Simulation summary

At the PET-OMat-S (machine-learned potential) level, Ti5Pt (C2/m) (remark: without LO-TO splitting) shows a highest-frequency Γ mode without LO–TO splitting of 272 cm^-1.
According to MACE-MPA-0 (machine-learned potential), Ba2CoNiSb2 (P-6m2) (remark: without LO-TO splitting) has a highest-frequency Γ mode without LO–TO splitting of 166 cm^-1.
According to PET-OMat-S (machine-learned potential), Zn2HgTe3 (P1) (remark: without LO-TO splitting) has a highest-frequency Γ mode without LO–TO splitting of 197 cm^-1.
According to MACE-MPA-0 (machine-learned potential), Sr3Mn2O5 (Immm) (remark: without LO-TO splitting) has a highest-frequency Γ mode without LO–TO splitting of 469 cm^-1.